First-principles data

DFT (r2SCAN) predicts that KBaTiTaO6 [R3m] has a formation energy from the elements of -3.2 eV per atom.
DFT (r2SCAN) gives SrZn5 [No. 191] a magnetic moment per atom of 0.0 μB per atom.
Boltzmann equation in PET-MAD, on a structure that the potential relaxed and DFT didn't gives AgInTeSe [I212121] (temperature: 300) a fractional contribution of the wave-like channel to κ_ph at T = 300 K from the BTE using a machine-learning potential (MLP) of 10.26 %, a four-phonon scattering fraction for heat-carrying phonons at 300 K (BTE, MLIP) of 27.9 %, a phonon mean free path at 50% cumulative lattice thermal conductivity at 300 K (BTE, machine-learning potential) of 26.0 nm, a lattice thermal conductivity along the a axis at 300 K from the Boltzmann transport equation with a machine learning interatomic potential of 1.09 W m⁻¹ K⁻¹, a lattice contribution to the thermal conductivity along b at 300 K (Boltzmann transport, ML interatomic potential) of 0.89 W m⁻¹ K⁻¹ and a lattice thermal conductivity along the c axis at 300 K (BTE, MLIP) of 0.89 W m⁻¹ K⁻¹.
DFT (r2SCAN) gives NaCoPtO4 [No. 91] a V/N of 11 Å³ per atom.
r2SCAN+rVV10 gives the InSb2O6(0001) surface [No. 162] a surface formation energy of 0.2 J/m^2.
DFT (r2SCAN) predicts that the (201) surface of Sc4Ru2ZnAl [P4/mmm] has a surface formation energy of 1.6 J/m^2.
phonons alone in r2SCAN, at 300 K predicts that CuNi5S4 [No. 5] (spin-orbit: if heavy) has a r2SCAN electron-phonon resistivity at 300 K, SOC-corrected where applicable of 30.18 uOhm cm and an electronic mean free path ℓ at T = 300 K from r²SCAN, with any spin–orbit coupling correction included of 6.6 nm.
DFT (r2SCAN) predicts that schafarzikite-type MgSb2O4 (temperature: 300) has a largest principal value of the r2SCAN BTE lattice thermal conductivity tensor at 300 K of 6.05 W m⁻¹ K⁻¹, an isotopically pure average lattice thermal conductivity at 300 K (r2SCAN, BTE) of 4.38 W m⁻¹ K⁻¹, a Γ_4ph/Γ_total of heat-carrying phonons at 300 K (r2SCAN, BTE) of 16.0 %, a phonon MFP at 50% of cumulative κ_L at 300 K from the Boltzmann transport equation with r2SCAN of 26.8 nm, a lattice contribution to the thermal conductivity along a at 300 K (Boltzmann transport, r2SCAN functional) of 3.43 W m⁻¹ K⁻¹ and a b-axis κ_l at T = 300 K obtained by solving the BTE with the r²SCAN functional of 3.43 W m⁻¹ K⁻¹.
TASK gives Ga2S3 [No. 36] a calculated energy difference ΔE_g between the smallest direct and fundamental band gaps in TASK of 0.00 eV.
DFT (r2SCAN) gives the BaCu2Zn9(101) surface [No. 141] a surface formation energy of 1.0 J/m^2.
Boltzmann equation in r2SCAN+rVV10 gives HgS [No. 62] (temperature: 300) an average lattice thermal conductivity at 300 K from the Boltzmann transport equation with r2SCAN of 1.39 W m⁻¹ K⁻¹, a smallest eigenvalue of the κ_L tensor at 300 K (r2SCAN-BTE) of 0.73 W m⁻¹ K⁻¹, a κ_L anisotropy (max/min) at 300 K from the r²SCAN phonon BTE of 3.44, an average phonon broadening relative to mode frequency at 300 K from the BTE with the r2SCAN functional of 5.48 % and an off-diagonal share of the lattice thermal conductivity at 300 K from r2SCAN Boltzmann transport of 7.96 %.
r2SCAN+rVV10 predicts that the 1T-TiTe2(0001) surface has a surface formation energy of 0.2 J/m^2.